{"compound": "As2 Br6 La6 Sb1", "space_group": "P-31m", "method": "r²SCAN+D3(BJ)", "formation energy [eV/atom]": -2.1}
{"compound": "Ti2 W1", "space_group": "P21/m", "method": "N12", "remark": "doubtful: it includes the strain energy of another functional's geometry", "formation energy [eV/atom]": 0.0}
{"compound": "In3AlSb4", "space_group": "Amm2", "method": "PBEsol", "formation energy [eV/atom]": -0.1}
{"compound": "Pd2 Sn1 U2", "space_group": "P4/mbm", "method": "PET-OMat-S (machine-learned potential)", "formation energy [eV/atom]": -0.3}
{"compound": "Bi1 Cu2 K4 Sb1", "space_group": "Amm2", "method": "r²SCAN", "formation energy [eV/atom]": -0.4}
{"compound": "Ca1 La1 S2", "space_group": "P4/mmm", "method": "r²SCAN", "formation energy [eV/atom]": -2.4}
{"compound": "Ag1 F8 Ga1 Ni2", "space_group": "Cmmm", "method": "HSE06", "formation energy [eV/atom]": -2.3}
{"compound": "Ag1 Cu1 Pt6 Zn1", "space_group": "Fmm2", "method": "HSE06", "formation energy [eV/atom]": -0.2}
{"compound": "Mo1 S8 Ti2 Zr1", "space_group": "C2/m", "method": "HSE06", "remark": "doubtful: it includes the strain energy of another functional's geometry", "formation energy [eV/atom]": -1.3}
{"compound": "Co4 Ge4 Ti1 Zr3", "space_group": "Pm", "method": "r²SCAN", "formation energy [eV/atom]": -0.6}
{"compound": "TeSeO4", "space_group": "Pmc21", "method": "MACE-MPA-0+D3(BJ) (machine-learned potential)", "remark": "doubtful: it relaxed to a cell whose proportions differ from the given one's by over 8%", "formation energy [eV/atom]": -1.1}
{"compound": "lisiguangite (CuPtBiS3)", "method": "r²SCAN+D3(BJ)-ATM+SOC", "remark": "doubtful: it includes the strain energy of another functional's geometry", "formation energy [eV/atom]": -0.5}
{"compound": "Au2Bi2O2SeS", "space_group": "Imma", "method": "PBEsol", "formation energy [eV/atom]": -0.7}
{"compound": "Ta3NbNi2Si4", "space_group": "Cm", "method": "r²SCAN+rVV10", "formation energy [eV/atom]": -0.7}
{"compound": "ordered TaSe2.25S0.75", "space_group": "Pm", "method": "LDA", "remark": "doubtful: it includes the strain energy of another functional's geometry", "formation energy [eV/atom]": -0.8}
{"compound": "Ag3 Au1 Sb4 Sn4", "space_group": "P-43m", "method": "r²SCAN", "formation energy [eV/atom]": 0.1}
{"compound": "HfVGa", "space_group": "P4/nmm", "method": "PBEsol", "formation energy [eV/atom]": -0.4}
{"compound": "Ga4 La3 Pt4", "space_group": "Immm", "method": "PET-MAD-S 1.6 (machine-learned potential)", "formation energy [eV/atom]": -1.1}
{"compound": "Cd1 Sc6 Si1 Zn4", "space_group": "Cmmm", "method": "r²SCAN", "formation energy [eV/atom]": -0.5}
{"compound": "Ba1 Cu2 Ni1", "space_group": "R-3m", "method": "r²SCAN+rVV10", "formation energy [eV/atom]": 0.0}
{"compound": "YMn2Ge2", "space_group": "I4/mmm", "method": "BEEF-vdW", "remark": "doubtful: it includes the strain energy of another functional's geometry", "formation energy [eV/atom]": -0.5}
{"compound": "H2 Ra2 Te1", "space_group": "I4/mmm", "method": "r²SCAN", "formation energy [eV/atom]": -1.1}
{"compound": "C4 Ru1 Sr3", "space_group": "C2/m", "method": "PET-OMat-S (machine-learned potential)", "formation energy [eV/atom]": 0.0}
{"compound": "MgAl2S4", "space_group": "I-42m", "method": "AM05", "formation energy [eV/atom]": -1.1}